[r²SCAN+rVV10] short-circuited Pt(111)/wurtzite Al0.67Sc0.33N(0001)/Pt(111) capacitor, 8 cation planes thick, ordered alloy with zigzag chains of the rarer cation, fcc Pt strained to fit the film, abrupt single-domain model, polarized from bottom to top, with one N moved from the film's outermost layer into the electrode at the top interface, one per 55 Å², neutral cell, planes counted from the interface that the polarization points away from (remark: not checked against measurements): DOS(EF) of cation plane 7 = 0.0060 per eV per cation, DOS(EF) of cation plane 8 = 0.037 per eV per cation
[optB88-vdW//rev-vdW-DF2] reaction SiBrCl2* → SiBrCl* + Cl* on Si-terminated ZrSi2(021) (axes c < a < b) (remark: the same calculation in rev-vdW-DF2 missed its lab check; the barrier may be too low, as DFT didn't follow the whole path): reaction barrier measured from the adsorbed reactant = 0.29 eV
[HISS] Si, substitutional B atom paired with a substitutional Ga atom (B_Si–Ga_Si), total magnetic moment 0 μB for q = 0 and 1 μB for q = -1 (remark: the spin is unsure; such barriers missed their lab check, and real ones can be far lower): Marcus barrier for hole capture in charge state -1 = 0.00 eV
[transition-state theory on r²SCAN+rVV10] β-phase Si3N4 (0001) surface functionalized with NH2 at 6.0 groups/nm² and NH at 6.0 groups/nm², etch step (*N)2(*NH)HfF + HF(g) + H2O(g) → (*N)2HfF2···*NH2 + H2O(g) (HF adding across the Hf-N back bond (to *NH), with H2O as the proton's relay; Hf in place of the reacting Si atom; the site also has a dative bond to *NH), simulation cell of 1.50 nm² (remark: this method missed its lab check on barriers): log10 of the rate constant in s⁻¹ for passage from the adsorbed state through the TS at 25 °C = 2.6, log10 of the rate constant in s⁻¹ for passage from the adsorbed state through the TS at 250 °C = 7.2, log10 of the rate constant in s⁻¹ for passage from the adsorbed state through the TS at 600 °C = 9.6
[rev-vdW-DF2] NiSi(010) slab with one Sc atom substituted at the Si site 1.6 Å below its Ni/Si-terminated surface, indices refer to a cell with b < a < c (remark: this method missed its lab check on pure metals): E_f(Sc_Si) with respect to solid Sc and Si = -0.01 eV, E_segr from a like site at 5.0 Å depth to this site (negative if exothermic) = -0.30 eV
[DD-PBE0 on HSE06 geometries] HfSiO4 (I41/amd), Cu on Hf's site, charge -2, spin 1/2, about C2v symmetry, nucleus: Si with 4 O at 1.61 to 1.64 Å, 3.58 Å from the atom with the most spin, mean of 2 alike: ∫(ρ↑ − ρ↓) dV over the atom's Voronoi cell = 0.002 electrons
[rev-vdW-DF2] the reaction Ru(cod)(CO)3* → Ru(cyclo[CCH2CH2CHCHCH2CH2CH])(CO)3* + H* on Ru(0001) precovered with 10.1 H per nm², 1.59 nm² cell, cod: 1,5-cyclooctadiene (remark: this method missed its lab check on clean surfaces' barriers; a bond is so stretched that an adsorbate may be little more than its pieces; a ligand is bound by another atom than usual; the barrier may be far too high, as the path may not begin at the reactant's lowest pose; the search may have missed a lower arrangement of the layer; only an estimate, as no saddle converged): reaction barrier measured from the adsorbed reactant = 0.46 eV
[harmonic transition-state theory on rev-vdW-DF2] amidine formation on Co(0001) via Me-amd(ad) + CH3CH2OH(ad) → HMe-amd(ad) + CH3CH2O(ad), HMe-amd: N,N'-dimethylacetamidine, Me-amd: N,N'-dimethylacetamidinate (remark: this method missed its lab check on barriers): log10 of the forward rate coefficient in s⁻¹ per surface site at 200 °C, for unit coverages of the reactants = 11.5, log10 of the forward rate coefficient in s⁻¹ per surface site at 300 °C, for unit coverages of the reactants = 11.5, log10 of the forward rate coefficient in s⁻¹ per surface site at 400 °C, for unit coverages of the reactants = 11.5, log10 of the reverse reaction rate per site in s⁻¹ at unit coverages and 300 °C = 9.6